Computed values

Within LAK, Ga2AlPSe3 [Cm] (remark: doubtful: it includes the strain energy of another functional's geometry) is found to have a formation energy of -0.74 eV per atom.

Within rVV10, Fe3Au8 [C2/m] (spins ferromagnetic) is found to have a density of states within about 0.4 eV of the Fermi level of 0.839 states/eV per atom, a spin polarisation near the Fermi level of -66.13 % and a largest spin moment on one atom of 3.010 μB.

CH2As4 [P1] was studied in rSCAN, where its calculated band gap equals 1.10 eV.

Within PBEsol, Pd3NiAu2 [P4/mmm] is found to have a density of states within about 0.2 eV of the Fermi level of 0.919 states/eV per atom, a spin polarisation near the Fermi level of -53.02 %, a shear modulus (Hill average) of 54.04 GPa, a Young's modulus (Hill average) of 148.4 GPa, an elastic constant C12 of 142.5 GPa and an elastic constant C13 of 179.0 GPa.